compound	space group	case	functional	remark	result
USnTe4	Imm2	-	r2SCAN+rVV10	-	mass density 7.14 g/cm^3; energy relative to the most stable decomposition products 31 meV per atom; cohesive energy (E_coh) 3.85 eV atom⁻¹
AgCuAl2Te4	I-4	-	r2SCANh	-	calculated minimum vertical gap between the valence and conduction bands 2.18 eV; calculated E_g^SOC 2.01 eV; mass density 5.28 g/cm^3; energy relative to the most stable decomposition products 7 meV per atom
K2Cd(N3)4	C2/m	-	r2SCAN+rVV10	-	formation energy 0.05 eV atom⁻¹
Zr2TiN3	Immm	neutral N vacancy defect (Vac_N), N-rich	DFT (r2SCAN)	-	E_f 3.43 eV
LiSrYS3	C2/m	(11-2) surface	DFT (r2SCAN)	-	specific surface energy 0.62 J/m^2
Ti2MnPdSb2	R3m	-	DFT (r2SCAN)	-	mass density 7.21 g/cm^3; energy relative to the most stable decomposition products 30 meV per atom; cohesive energy (E_coh) 4.16 eV atom⁻¹; D(E_F) 0.36 per eV per atom
Ba2Bi2O5	P21/c	-	DFT (r2SCAN)	-	electron effective mass in the lightest direction 0.45 m0; m*_e along the heaviest axis 0.77 m0; splitting between the lowest and next conduction bands at the conduction band minimum 1.11 eV; minimum CB to CB+1 separation ΔE_min around the CBM 0.95 eV; abs(E_c↑ − E_c↓) 0.00 eV; effective hole mass m_h* along the direction of smallest mass 1.45 m0
AgVN2	I-42d	(112) surface	DFT (r2SCAN)	-	specific surface energy 1.62 J/m^2
Cu2InBSe4	I-4	-	DFT (r2SCAN)	-	net magnetization 0.00 μ_B/atom
lead aluminate	Ama2	-	G0W0 with spin-orbit coupling	-	calculated band gap 6.07 eV
UCoGa	P-62m	-	DFT (r2SCAN)	-	formation energy -0.32 eV atom⁻¹
Sr4Ag3In	Pmm2	-	DFT (r2SCAN)	-	volume 32.8 Å³/atom
Na6MgZr3Si2O8(PO4)4	P1	-	hybrid DFT (HSE06)	-	calculated minimum vertical gap between the valence and conduction bands 6.12 eV
Zr2Ta2C3	C2/m	interstitial Be	DFT (r2SCAN)	-	binding energy of an extra beryllium atom to the host lattice -1.32 eV; excess volume of the cell with one added Be atom over the pristine cell 4.9 Å³; M_tot(host cell + one Be atom) − M_tot(host cell) 0.00 μB
CaV2O4	Fddd	(001) surface	r2SCAN+U	-	E_ads (NH3, metal/metalloid ion site) -0.87 eV
Sc2GeSe	R-3m	-	DFT (r2SCAN)	another defect is cheaper	energy cost of the most favourable interchange of two atoms of different species 6.95 eV
BaPt2Pb2	P21/m	-	DFT (r2SCAN)	-	net magnetization 0.00 μ_B/atom
Pb2BrCl3	C2/m	Tl on the Pb site (Tl_Pb)	the study of a defect in HSE06 (with r2SCAN+rVV10's lattice and size correction)	-	HSE06 donor ionization energy 2.51 eV; E_A − E_VBM of the defect (HSE06) 1.39 eV; deepest defect level from the nearest band edge (HSE06) 1.39 eV
Ti6ZnGa	Pm-3	(321) surface	DFT (r2SCAN)	-	specific surface energy 2.03 J/m^2
AlVO3	R-3	-	hybrid DFT (HSE06)	-	calculated band gap 3.02 eV
V2Te2O9	Fdd2	(010) surface	DFT (r2SCAN)	-	specific surface energy 0.42 J/m^2
P4Se4	P21/c	(10-4) surface	r2SCAN+rVV10	-	specific surface energy 0.19 J/m^2
SrCaAg2	Pmma	-	DFT (r2SCAN)	-	formation energy -0.29 eV atom⁻¹
Ni2TiSi	P63/mmc	face: (0 0 1)	DFT (r2SCAN)	-	(001) surface energy (lowest-energy termination) 2.31 J/m^2
LiRh2Bi	Fm-3m	(110) surface	DFT (r2SCAN)	-	E_vac − E_F 4.22 eV
BiAsTeSe2	R3m	-	rev-vdW-DF2	-	formation energy -0.22 eV atom⁻¹
Cu2HgGeSe2S2	C2	Zn at an interstitial site (Zn_i)	r2SCAN, against HSE06's band edges	-	donor depth below E_c 0.14 eV; distance of the deepest charge transition level from the closer band edge 0.14 eV
MgMnF5	P-1	start: r²SCAN	spin-polarised G₀W₀@r2SCAN	-	energy of the lowest unoccupied d state above the CBM (G0W0 from r2SCAN) 0.00 eV
NaAcS2	I41/amd	-	r2SCAN+rVV10	-	calculated band gap 2.99 eV
Ag2Al2TeS3	C2	(20-1) surface	DFT (r2SCAN)	-	specific surface energy 0.44 J/m^2
Li24Nb7AsO32	R3m	-	hybrid DFT (HSE06)	-	calculated band gap 5.53 eV
La2Zn7Al	P-4m2	-	DFT (r2SCAN)	-	mass density 6.49 g/cm^3; energy relative to the most stable decomposition products 4 meV per atom; cohesive energy (E_coh) 2.57 eV atom⁻¹; D(E_F) 0.56 per eV per atom